Calculated properties

| crystal | case | theory | remark | formation energy (charge +1) [eV] | formation energy (charge -1, counting only the hydride at -1) [eV] |
|---|---|---|---|---|---|
| interstitial H in amorphous In-Ga-Zn oxide (In:Ga:Zn = 1:1:4) | mean over sites, Fermi level at the conduction band minimum, against ½H2 | DD-PBE0 | a learned potential made the glass; not checked against measurements | -0.26 | 0.57 |